| crystal | symmetry | method | result |
|---|---|---|---|
| InNb3 | P4/mmm | DFT (r2SCAN) | interband ε2 at 3 eV 21; interband ε2 at 5 eV 12 |
| BaAu4Al8Si | I4/mmm | DFT (r2SCAN) | interband ε2 at 3 eV 15; interband ε2 at 5 eV 6.8 |
| AgGa2Pd2Y | P-3m1 | DFT (r2SCAN) | interband ε2 at 3 eV 5.6; interband ε2 at 5 eV 6.3 |
| IrPd2Ta | Amm2 | DFT (r2SCAN) | interband ε2 at 0.5 eV 33; interband ε2 at 0.75 eV 34; interband ε2 at 1 eV 31; interband ε2 at 1.25 eV 29; interband ε2 at 1.5 eV 32; interband ε2 at 2 eV 32 |
| Ni2Sr3Zn4 | C2/m | DFT (r2SCAN) | interband ε2 at 3 eV 6.7; interband ε2 at 5 eV 2.8 |
| hafnium digermanide (HfGe2) | Fddd | DFT (r2SCAN) | interband ε2 at 3 eV 20; interband ε2 at 5 eV 12 |
| AuSc5Se4 | I4/m | DFT (r2SCAN) | interband ε2 at 3 eV 3.2; interband ε2 at 5 eV 7.9 |
| Al5MgY6 | Cmmm | DFT (r2SCAN) | interband ε2 at 0.5 eV 10; interband ε2 at 0.75 eV 7.8; interband ε2 at 1 eV 13; interband ε2 at 1.25 eV 26; interband ε2 at 1.5 eV 39; interband ε2 at 2 eV 29 |
| Mg3PdGa | Pm | DFT (r2SCAN) | interband ε2 at 3 eV 8.8; interband ε2 at 5 eV 3.6 |
| As3CaPd4Sr2 | P-4m2 | DFT (r2SCAN) | interband ε2 at 0.5 eV 43; interband ε2 at 0.75 eV 22; interband ε2 at 1 eV 17; interband ε2 at 1.25 eV 11; interband ε2 at 1.5 eV 13; interband ε2 at 2 eV 9.6 |
| BaGe4Rh6 | P-6m2 | DFT (r2SCAN) | interband ε2 at 3 eV 14; interband ε2 at 5 eV 7.9 |
| CaPtZr | P4/nmm | DFT (r2SCAN) | interband ε2 at 0.5 eV 37; interband ε2 at 0.75 eV 17; interband ε2 at 1 eV 11; interband ε2 at 1.25 eV 8.0; interband ε2 at 1.5 eV 9.1; interband ε2 at 2 eV 17 |
| LaPt2Sb2 | P4/nmm | DFT (r2SCAN) | interband ε2 at 3 eV 11; interband ε2 at 5 eV 7.6 |
| Mg3Pt4Sc2 | C2/m | DFT (r2SCAN) | interband ε2 at 3 eV 8.6; interband ε2 at 5 eV 8.2 |
| AgGaSn2 | P4/mmm | DFT (r2SCAN) | interband ε2 at 3 eV 11; interband ε2 at 5 eV 2.3 |
| AsLaNRh | P4/nmm | DFT (r2SCAN) | interband ε2 at 3 eV 11; interband ε2 at 5 eV 7.9 |
| NaO8Rh3Tl2 | R3m | DFT (r2SCAN) | interband ε2 at 3 eV 5.9; interband ε2 at 5 eV 4.4 |
| YIrIn4 | Cmcm | DFT (r2SCAN) | interband ε2 at 3 eV 16; interband ε2 at 5 eV 7.5 |
| Ir6NbW | P4/mmm | DFT (r2SCAN) | interband ε2 at 3 eV 35; interband ε2 at 5 eV 14 |
| In8La2Zn | P4/mmm | DFT (r2SCAN) | interband ε2 at 3 eV 9.5; interband ε2 at 5 eV 5.6 |
| CaCdSn | P-62m | DFT (r2SCAN) | interband ε2 at 3 eV 16; interband ε2 at 5 eV 4.3 |
| O6Sc4Sr | Cmcm | DFT (r2SCAN) | interband ε2 at 0.5 eV 17; interband ε2 at 0.75 eV 7.4; interband ε2 at 1 eV 8.4; interband ε2 at 1.25 eV 7.2; interband ε2 at 1.5 eV 5.5; interband ε2 at 2 eV 2.4 |
| RhRu4Zr5 | P4/mmm | DFT (r2SCAN) | interband ε2 at 0.5 eV 62; interband ε2 at 0.75 eV 42; interband ε2 at 1 eV 32; interband ε2 at 1.25 eV 25; interband ε2 at 1.5 eV 26; interband ε2 at 2 eV 18 |
| Ag9MgZn2 | P4/mmm | DFT (r2SCAN) | interband ε2 at 0.5 eV 50; interband ε2 at 0.75 eV 16; interband ε2 at 1 eV 6.7; interband ε2 at 1.25 eV 3.7; interband ε2 at 1.5 eV 2.3; interband ε2 at 2 eV 2.0 |
| MgZr2Pd9 | P4/mmm | DFT (r2SCAN) | interband ε2 at 3 eV 16; interband ε2 at 5 eV 7.9 |
| AuPdSn2 | P-3m1 | DFT (r2SCAN) | interband ε2 at 0.5 eV 39; interband ε2 at 0.75 eV 36; interband ε2 at 1 eV 38; interband ε2 at 1.25 eV 32; interband ε2 at 1.5 eV 29; interband ε2 at 2 eV 20 |
| AgIn3Y2 | P3m1 | DFT (r2SCAN) | interband ε2 at 0.5 eV 7.1; interband ε2 at 0.75 eV 13; interband ε2 at 1 eV 25; interband ε2 at 1.25 eV 32; interband ε2 at 1.5 eV 27; interband ε2 at 2 eV 26 |
| Nb2RhIr9 | P4/mmm | DFT (r2SCAN) | interband ε2 at 0.5 eV 143; interband ε2 at 0.75 eV 72; interband ε2 at 1 eV 54; interband ε2 at 1.25 eV 45; interband ε2 at 1.5 eV 42; interband ε2 at 2 eV 44 |
| Ni15Sn4V | P4/mmm | DFT (r2SCAN) | interband ε2 at 0.5 eV 51; interband ε2 at 0.75 eV 77; interband ε2 at 1 eV 78; interband ε2 at 1.25 eV 65; interband ε2 at 1.5 eV 47; interband ε2 at 2 eV 24 |
| SrMg5Pt2 | Immm | DFT (r2SCAN) | interband ε2 at 3 eV 4.9; interband ε2 at 5 eV 2.7 |
| AgGa5Mg2 | I4/mmm | DFT (r2SCAN) | interband ε2 at 0.5 eV 118; interband ε2 at 0.75 eV 83; interband ε2 at 1 eV 70; interband ε2 at 1.25 eV 49; interband ε2 at 1.5 eV 36; interband ε2 at 2 eV 19 |
| Nb3Ru4Sc | Pmmm | DFT (r2SCAN) | interband ε2 at 0.5 eV 71; interband ε2 at 0.75 eV 40; interband ε2 at 1 eV 32; interband ε2 at 1.25 eV 27; interband ε2 at 1.5 eV 24; interband ε2 at 2 eV 29 |